Calculated properties

Ni(001) on Sr-ended SrHfO3(010) (orthorhombic perovskite structure) by r²SCAN+rVV10 → film–substrate separation 2.28 angstrom
Fm-3m Pt(111) on Pmc21 InGaN2(010) [wurtzite (10-10)] by r²SCAN+rVV10 → shortest interfacial contact distance 2.08 angstrom, dipole-induced potential shift at the interface 1.13 eV
diamond(100) covered by LaPt$_5$ by r²SCAN with HSE06 band edges (remark: this method failed its lab check) → electron injection barrier 4.05 eV, hole injection barrier 1.24 eV
Fddd RuAl2(001) on Fdd2 PtF4(010) by r²SCAN+rVV10 with HSE06 band edges → valence band discontinuity ΔE$_v$ (positive if higher in the film) 2.40 eV, conduction band discontinuity ΔE$_c$ (positive if higher in the film) -0.30 eV
GaP/Ga$_{0.4375}$Al$_{0.5625}$P, (110) orientation, at the in-plane lattice constant of GaP by HSE06 + spin-orbit coupling → conduction band discontinuity ΔE$_c$ (positive if higher in the second layer) -0.344 eV, valence band discontinuity ΔE$_v$ (positive if higher in the first layer) 0.323 eV, computed band gap E$_g$ of the first layer 2.218 eV, computed band gap E$_g$ of the second layer 2.197 eV
diamond(111) covered by PdSi by r²SCAN with HSE06 band edges (remark: this method failed its lab check) → electron injection barrier 4.50 eV, hole injection barrier 0.79 eV
β-AlGaO$_3$/β-AlGa$_{0.75}$In$_{0.25}$O$_3$, (010) orientation, at the in-plane lattice constant of β-Al$_{1.5}$Ga$_{0.5}$O$_3$ by a dielectric-dependent hybrid + spin-orbit coupling (remark: this method failed a lab check: barrier for holes) → valence band discontinuity ΔE$_v$ (positive if higher in the first layer) 0.064 eV
AlGaN$_2$(0001) covered by TiPt$_3$ by r²SCAN with HSE06 band edges (remark: this method failed its lab check) → electron injection barrier 1.28 eV, hole injection barrier 2.90 eV
R-3c Ga$_2$O$_3$(0001)/R-3m Bi$_2$GeTe$_4$(0001) interface by r²SCAN+rVV10 → W$_{sep}$ 0.40 J/m², shortest interfacial contact distance 2.77 angstrom, dipole-induced potential shift at the interface 0.63 eV
Ni(111) bonded to Sr-terminated orthorhombic perovskite-structured SrZrO$_3$(010) by r²SCAN+rVV10 → film–substrate separation 2.35 angstrom
P-3m1 Mg3Sb2(0001) on Pnma InSbS3(001) by r²SCAN+rVV10 → W$_{sep}$ 0.51 J/m², shortest interfacial contact distance 2.55 angstrom, dipole-induced potential shift at the interface -0.47 eV
ScRe2 on c-BN(001) by r²SCAN with HSE06 band edges (remark: this method failed its lab check) → electron injection barrier 2.80 eV, hole injection barrier 2.98 eV
Fe3Ir on amorphous ZrO2 by DFT-r2SCAN (remark: a learned potential made the glass) → work function of the metal surface exposed by separating the interface 4.257 eV, unrelaxed W$_{sep}$ 2.367 J/m²
R-3m KPrS$_2$(10-14) on a Pbcn Rh$_2$S$_3$(100) substrate by r²SCAN+rVV10 with HSE06 band edges (remark: 4f levels left out) → valence band discontinuity ΔE$_v$ (positive if higher in the film) -1.21 eV, conduction band discontinuity ΔE$_c$ (positive if higher in the film) 0.72 eV
crystalline YZrN$_2$ in contact with amorphous Al$_2$O$_3$, with 4.5 interfacial O atoms per nm² by DFT-r2SCAN (remark: a learned potential made the glass; this method failed its lab check) → gate electrode EWF 4.458 eV
Fm-3m MgS(100)/R-3m KErTe$_2$(11-20) interface by r²SCAN+rVV10 → W$_{sep}$ 0.38 J/m², shortest interfacial contact distance 2.84 angstrom, dipole-induced potential shift at the interface -0.31 eV